formula; space group; case; functional; remark; total magnetic moment per atom [Bohr magnetons per atom]
IrMnSrP₂(100) slab; #119; d_slab = 5.9 Å; PBEsol; -; 0.4
CeSrI₄(100) slab; #15; d_slab = 4.2 Å; PBEsol; -; 0.3
PtRhFe₄; #10; -; PBEsol; -; 2.1
PtDySb; #216; -; HSE06; -; 1.7
VCuK₂S₄(100) slab; #70; d_slab = 4.0 Å; r2SCAN+rVV10; -; 0.2
Ti₂V₂O₇(010) slab; #12; d_slab = 8.6 Å; r2SCAN; -; 0.4
CoAs₂O₆(10-11) slab; #162; d_slab = 9.1 Å; r2SCAN; not the ground state; 0.3
Ag₆Ni₅Co₃Ru₂; #1; -; r2SCAN; -; 0.8
eta-Mn3N2; I4/mmm; -; PBEsol; not the ground state; 1.3
RbKMnF6; F-43m; -; vdW-DF-C09; -; 0.3
NiCo₂Fe₃; #156; -; HSE06; not the ground state; 2.2
DySe; Fm-3m; -; PBEsol+SOC; -; 2.2
BiPdGd; -; film, in (110) orientation,, slab thickness of about 12 Å; HSE12s; -; 2.4
MnNiSe2; P-3m1; -; r2SCAN+rVV10; -; 1.7
Co₂FeScSb₂; #31; -; BEEF-vdW; -; 0.5
ZrFeSb; P63mc; (10-10) surface, 11.2 Å film; PBEsol; -; 0.4